Crystal	Space group	System	Method	Substitution energy [eV]
L12 AuCu3	No. 221	niobium-on-copper substitution, 1 out of 24	DFT (PBEsol)	0.91